{"formula": "Mn2NF", "sg": "R-3m, no. 166", "xc": "MACE-MPA-0 (machine-learned potential)", "remark": "not the ground state", "cell volume per atom [Å³ per atom]": 14.8}
{"formula": "bismuth sulfide (Bi2S)", "sg": "P-3m1, no. 164", "xc": "vdW-DF-cx", "cell volume per atom [Å³ per atom]": 29.2}
{"formula": "CdHgZn2Te4", "sg": "Cm", "case": "+3% uniaxial strain along [010]", "xc": "Stillinger-Weber (force field)", "E_strain [meV per atom]": 4.904, "uniaxial stress σ (positive in tension) [GPa]": 1.698}
{"formula": "NbAlPbLaO6", "sg": "F-43m, no. 216", "case": "-3% (001) biaxial strain", "xc": "r²SCAN", "average DOS within approximately ±0.2 eV of the Fermi level [states/eV per atom]": 0.469, "E_strain [meV per atom]": 21.85, "mean in-plane normal stress in the tension-positive convention [GPa]": -10.62}
{"formula": "hafnium zirconium niobium sulfide (HfZrNbS6)", "sg": "P3m1, no. 156", "xc": "PET-OMat-S (machine-learned potential)", "remark": "doubtful: it includes the strain energy of another functional's geometry", "enthalpy of formation [eV/atom]": -1.33}
{"formula": "rhodium iridium oxide (RhIr3O8)", "sg": "Cmmm, no. 65", "case": "[001], [010] shear strain component = +2.25%", "xc": "PBE", "computed VBM–CBM gap [eV]": 0.00}
{"formula": "barium hafnium zirconium oxide (Ba2HfZrO6)", "sg": "P4/mmm, no. 123", "case": "under 3 GPa pressure", "xc": "PBE0@PBE", "computed VBM–CBM gap [eV]": 5.92}
{"formula": "Sr2CP2Cl2", "sg": "C2/m, no. 12", "xc": "PBE", "static dielectric constant ε0": 10.9}
{"formula": "B2 PdAl", "case": "uniaxial strain ε = -0.8% along [110]", "xc": "PBEsol", "density [g/cm^3]": 7.878, "⟨dNN⟩ [Å]": 2.628, "d_min(Pd–first shell) [Å]": 2.628, "maximum first-shell bond length around palladium [Å]": 2.639, "mean ε_trans [%]": 0.317, "experiment": "unstrained PdAl (cubic, Pm-3m): density = 7.812 g/cm³ (phase stable above 1128 K, X-ray)"}
{"formula": "Ga2AlP3", "sg": "Cc", "case": "+2.25% uniaxial strain along [001]", "xc": "MS2", "computed VBM–CBM gap [eV]": 1.82}
{"formula": "In6Sb5N", "sg": "P31m, no. 157", "case": "-2.4% (0001) biaxial strain", "xc": "r²SCAN", "out-of-plane strain ε⊥ for the (0001) orientation [%]": 1.287}
{"formula": "ordered W0.5Mo0.5", "sg": "Cmmm, no. 65", "xc": "PET-MAD-S 1.6 (machine-learned potential)", "remark": "without LO-TO splitting", "highest phonon wavenumber at q = 0 (without LO–TO splitting) [cm^-1]": 217}
{"formula": "calcite CaCO3", "sg": "R-3c", "case": "+2.25% shear strain between [1-100] and [0001]", "xc": "PBE", "remark": "doubtful", "harmonic average of the effective mass of holes over crystal directions [m0]": 2.639}
{"formula": "chromium vanadium antimonide (CrVSb2)", "sg": "P-3m1, no. 164", "xc": "PBEsol", "average DOS within approximately ±0.2 eV of the Fermi level [states/eV per atom]": 0.885, "Fermi velocity averaged over the Fermi surface [10⁵ m/s]": 2.470, "electron spin polarization in an energy window around EF [%]": 41.12, "largest atomic spin magnetic moment [μ_B]": 2.526}
{"formula": "molybdenum platinum nickel silicide (Mo2Pt4NiSi5)", "sg": "Pm, no. 6", "case": "uniaxial strain ε = +2% along [001]", "xc": "PBEsol", "cell volume per atom [Å³ per atom]": 14.5}
{"formula": "scandium copper gallium oxide (ScCu2GaO4)", "sg": "P-3m1, no. 164", "xc": "SevenNet-l3i5+D3(BJ) (machine-learned potential)", "lowest optical phonon frequency at Γ (imaginary shown as negative) [cm^-1]": 49.20}